First-principles data

[DFT-PBEsol] Cu (Fm-3m), adsorbed atomic H on the (111) surface, unreconstructed, with the B step (close-packed, with a triangular microfacet), on the vicinal (332) surface with terraces 11.7 Å wide, one H per 7.6 Å of step, with H at the step, in an hcp hollow, bonded to 1 Cu of the step's edge and 2 Cu of the terrace: height above the unrelaxed step edge = 0.93 Å, offset from the unrelaxed step edge towards the lower terrace = -1.48 Å, shortest H-Cu distance = 1.73 Å